Calculated properties

DD-PBE0 on HSE06 geometries run on 4H-SiC [P63mc], F on C's site next to N on C's site, 4H polytype, charge +1, spin 1/2, on the hexagonal site of C and the quasi-cubic site of C, about C1 symmetry, nucleus: F with 1 Si at 1.61 Å, part of the defect, 2.24 Å from the atom with the most spin (remark: this charge is never the stable one) finished: isotropic ¹⁹F hyperfine coupling a = 215 MHz, axial ¹⁹F hyperfine coupling b (A∥ = a + 2b) = 44.0 MHz, net spin on the atom (in its Voronoi cell) = 0.051 electrons
PBEsol on HSE06 geometries run on alpha-quartz SiO2 [P3221], As_Si–F_O, charge +1, spin 1/2, about C1 symmetry, nucleus: F with 1 Si at 1.58 Å, part of the defect, 2.97 Å from the atom with the most spin (remark: this charge is never the stable one; in a test radical the isotropic part was over 25% off the all-electron value) finished: isotropic ¹⁹F hyperfine coupling a = 15.4 MHz, axial ¹⁹F hyperfine coupling b (A∥ = a + 2b) = 3.36 MHz